DFT results

## LiCl(100)/InN(10-10) junction
r²SCAN+rVV10 with HSE06 band edges results
hole barrier from LiCl into InN: -2.33 eV
electron barrier from InN into LiCl: 4.88 eV

## cubic CdS(110)/BiScO₃(010) junction
r²SCAN+rVV10 with HSE06 band edges results
hole barrier from CdS into BiScO₃: 0.507 eV
electron barrier from BiScO₃ into CdS: -0.969 eV

## NaI(100)/CaMg₂Sb₂(10-11) junction
r²SCAN+rVV10 with HSE06 band edges results
hole barrier from NaI into CaMg₂Sb₂: -2.76 eV
electron barrier from CaMg₂Sb₂ into NaI: 0.534 eV

## ZnO(10-10)/ZnSiO₃(110) junction
r²SCAN+rVV10 with HSE06 band edges results
hole barrier from ZnO into ZnSiO₃: 1.40 eV
electron barrier from ZnSiO₃ into ZnO: -1.63 eV

## CaSO₄(001)/hexagonal GaN(10-10) junction
r²SCAN+rVV10 with HSE06 band edges results
hole barrier from CaSO₄ into GaN: -2.31 eV
electron barrier from GaN into CaSO₄: 2.70 eV

## AlSb(110)/MgO(100) junction
r²SCAN+rVV10 with HSE06 band edges results
hole barrier from AlSb into MgO: 3.47 eV
electron barrier from MgO into AlSb: -1.67 eV

## hexagonal BN(0001)/BaTiSi₃O₉(0001) junction
r²SCAN+rVV10 with HSE06 band edges results
hole barrier from BN into BaTiSi₃O₉: 1.76 eV
electron barrier from BaTiSi₃O₉ into BN: 2.21 eV

## ZnGa₂O₄(111)/Ba₃MgNb₂O₉(0001) junction
r²SCAN+rVV10 with HSE06 band edges results
hole barrier from ZnGa₂O₄ into Ba₃MgNb₂O₉: 0.352 eV
electron barrier from Ba₃MgNb₂O₉ into ZnGa₂O₄: 0.513 eV

## SiC(110) [F-43m]/AlP(110) junction
r²SCAN+rVV10 with HSE06 band edges results
hole barrier from SiC into AlP: -0.311 eV
electron barrier from AlP into SiC: -0.352 eV

## MgI₂(0001)/SrIn₂P₂(0001) junction
r²SCAN+rVV10 with HSE06 band edges results
hole barrier from MgI₂ into SrIn₂P₂: -2.56 eV
electron barrier from SrIn₂P₂ into MgI₂: 0.578 eV

## PbSe(110)/CuInTe₂(110) junction
r²SCAN+rVV10 with HSE06 band edges results
hole barrier from PbSe into CuInTe₂: -0.145 eV
electron barrier from CuInTe₂ into PbSe: -0.665 eV

## KZnF₃(100)/BaHfN₂(001) junction
r²SCAN+rVV10 with HSE06 band edges results
hole barrier from KZnF₃ into BaHfN₂: -3.42 eV
electron barrier from BaHfN₂ into KZnF₃: 0.812 eV

## rhombohedral Al₂O₃(0001)/ZnPtF₆(01-12) junction
r²SCAN+rVV10 with HSE06 band edges results
hole barrier from Al₂O₃ into ZnPtF₆: 1.12 eV
electron barrier from ZnPtF₆ into Al₂O₃: 5.05 eV

## P-31m Li2ZrF6(10-11) on Pnna BiNbO4(110)
r²SCAN+rVV10 with HSE06 band edges results
hole barrier from Li₂ZrF₆ into BiNbO₄: -2.91 eV
electron barrier from BiNbO₄ into Li₂ZrF₆: 1.94 eV

## MgF₂(110)/YCuS₂(100) junction
r²SCAN+rVV10 with HSE06 band edges results
hole barrier from MgF₂ into YCuS₂: -5.40 eV
electron barrier from YCuS₂ into MgF₂: 1.58 eV

## Fm-3m CaO(100) on F-43m CdTe(100)
r²SCAN+rVV10 with HSE06 band edges results
hole barrier from CaO into CdTe: -1.37 eV
electron barrier from CdTe into CaO: 2.65 eV